DFT results

| formula | symmetry | case | functional | remark | result | lab value |
|---|---|---|---|---|---|---|
| SnSiO₄ | Cc | - | HSE03 | - | calculated smallest direct gap 4.814 eV | - |
| C32H34N2O2S2 | P-1 | at 1.5 GPa | SCC-DFTB+LJ (tight binding) | - | calculated smallest direct gap 1.287 eV | - |
| Rb₂Na₃Br₅ | C2/m | ε_[001] = -1%, uniaxial | HSE06 | - | calculated smallest direct gap 5.151 eV | - |
| K₂CdCl₄ | C2/m | - | DD-RSH-CAM | - | calculated smallest direct gap 7.247 eV | - |
| SeOH₂ | Pca2₁ | - | LDA | - | calculated smallest direct gap 2.149 eV | - |
| Ba₂TiOS₃ | Immm | constrained to the Ba₂HfOS₃ lattice | HSE06 | - | calculated smallest direct gap 1.794 eV | - |
| Zr₂PtS₆ | P3̄1m | - | M06-2X | - | calculated smallest direct gap 4.381 eV; median energy of the optical transitions 7.848 eV | - |
| BaSrIn₄O₈ | P1 | - | TASK | - | calculated smallest direct gap 2.727 eV | - |
| Ga₄AlB₃P₈ | Pmm2 | - | PBEsol | - | calculated smallest direct gap 0.242 eV | - |
| Fe₂Al₃Ga | C2 | - | HSE06 | - | calculated smallest direct gap 1.123 eV | - |
| SnMoS₄ | - | 2D sheet | HSE12s | doubtful: the gap is so narrow that the bands may be crossed or inverted | calculated smallest direct gap 0.287 eV | - |
| Bi3NbO7 | C2221 | +2.4% biaxial strain in the (010) plane | GW (G₀W₀@r2SCAN) | - | calculated smallest direct gap 3.046 eV | - |
| kyanite (Al₂SiO₅) | - | -1% (001) biaxial strain | SCAN | doubtful: a label or description may not fit the structure that was computed | calculated smallest direct gap 6.845 eV | unstrained Al2SiO5 (kyanite, P-1): band gap = 9.4 eV (300 K, normal-incidence specular reflectance) |
| MgAg2GeSe4 | I-42m | - | PBEsol0 | - | calculated smallest direct gap 1.688 eV | - |
| BeHgGe₂N₄ | C222 | - | HSE06 | doubtful | calculated smallest direct gap 1.411 eV | - |
| Ca₂GaNbO₆ | I4/m | constrained to the Sr₂GaNbO₆ lattice | r2SCAN | - | calculated smallest direct gap 3.959 eV | - |
| Rb₂MgCdF₆ | Fm3̄m | -1% (001) biaxial strain | r2SCANh | - | calculated smallest direct gap 6.977 eV | - |
| Hf2RuPdP2 | P-4m2 | - | B1WC | - | calculated smallest direct gap 1.712 eV | - |
| GeSb₆S₁₀ | R3̄m | (0001)-plane biaxial strain: +3%, cell clamped out of plane | r2SCAN+rVV10 | - | calculated smallest direct gap 0.622 eV | - |
| KNiO₆I | P312 | ε_[0001] = +1.2%, uniaxial | HSE06 | - | calculated smallest direct gap 3.266 eV; median energy of the optical transitions 6.434 eV; energy relative to the unstrained cell 0.467 meV/atom; uniaxial stress, positive in tension 0.716 GPa | - |
| ScInSe₂O₈ | P3̄m1 | - | mTASK | - | calculated smallest direct gap 4.148 eV | - |
| C₁₀H₆Cl₂N₂S₂ | P1̄ | - | GW (G₀W₀@r2SCAN) | - | calculated smallest direct gap 4.461 eV | - |
| α-WCl₆ | - | 1.5 GPa | DD-RSH-CAM | - | calculated smallest direct gap 3.217 eV | - |
| Mg₂Cd₃S₅ | I4̄m2 | - | HSE06 | - | calculated smallest direct gap 2.904 eV | - |